{"compound": "O in 3 µm of silicon, doped to 3e14 cm⁻³", "method": "PBE plus HSE06's difference at one k-point, with HSE06 band edges", "first level above the valence band edge [eV]": 0.838, "E_C − E_T of the last level [eV]": 0.317}